realgar (arsenic(II) sulfide), (10$\bar{1}$) face; r2SCAN+rVV10; surface energy 0.2 J/m2
rhombohedral Cr$_5$Al$_8$ intermetallic [R3m, rhombohedral], (10$\bar{1}$1) face; DFT (r2SCAN); surface energy 1.3 J/m2
tetragonal GeTe$_2$ (germanium ditelluride) [I$\bar{4}$2d, tetragonal], (101) face; r2SCAN+rVV10 (remark: may be polar); surface energy 0.5 J/m2
monoclinic KSbO$_2$ [C2/c, monoclinic], (010) face; DFT (r2SCAN); surface energy 0.2 J/m2
rhombohedral AgAsO$_3$ [R$\bar{3}$, rhombohedral], (11$\bar{2}$6) face; DFT (r2SCAN); surface energy 0.5 J/m2
8H-SiC [P63mc], (21-30) surface; DFT (r2SCAN); surface energy 3.4 J/m2 [experimental value: SiC (phase not stated): mean surface energy = 2.8 J/m² (ceramic)]
trigonal barium manganese fluoride (Ba$_2$MnF$_6$) [P$\bar{3}$m1, trigonal], (20$\bar{2}$1) face; r2SCAN+U (remark: perhaps lowered by a distortion); surface energy 0.5 J/m2
Zn2Mn3O8 [P63mc], (10-13) surface; r2SCAN+U (remark: perhaps lowered by a distortion); surface energy 1.3 J/m2